B2GP-PLYP-D3(BJ)//ωB97X-D3(BJ) run on gas-phase dissociative electron attachment e⁻ + GaCl2(NEt2) → GaCl2⁻ + NEt2 (remark: not checked against measurements) finished: 0 K thermochemical threshold energy = 0.21 eV
transition-state theory on optB88-vdW//r2SCAN+rVV10 run on amorphous TiO2 with 4.1 OH per nm², tetrakis(dimethylamido)hafnium adsorbed on a full inhibitor layer of (dimethylamino)trimethylsilane (bound by SiMe3(NMe2) + H* → SiC3H9* + C2H7N; 3.4 per nm²), less one molecule per cell,, 1.46 nm² cell, gas at 10 Pa (remark: not checked against measurements; one patch of a glass that a learned potential made; with estimated vibrations) finished: lg θeq for molecular adsorption at 250 °C, with no reactions considered = -4.9
harmonic transition-state theory on optB88-vdW//rev-vdW-DF2 run on reaction Al(CH3)3Cl* + Rh(PF3)2* → Rh(CH3)(PF3)2* + Al(CH3)2Cl* on the Al/Rh-terminated RhAl(110) surface (remark: the same calculation in rev-vdW-DF2 missed its lab check on barriers; a pose with a barely broken bond is lower; only an estimate, as no saddle converged; further bonds break past the saddle) finished: log10 k_fwd (s⁻¹ per site, unit coverages) at 200 °C = -1.0, log10 k_fwd (s⁻¹ per site, unit coverages) at 300 °C = 1.4, log10 k_fwd (s⁻¹ per site, unit coverages) at 400 °C = 3.1
HSE06 ΔSCF on r2SCAN geometries run on low-density a-InGaZnO4 (ρ = 4.75 g/cm³), O atom (neighbours Zn at 2.08 Å (which has 4 O), In at 2.18 Å (6 O), In at 2.19 Å (5 O), In at 2.27 Å (5 O)), defect-free, quenched sample 3 (remark: not checked against measurements; a learned potential made the glass) finished: O 1s core-level shift (CLS) from the mean O binding energy in the pristine film = 0.04 eV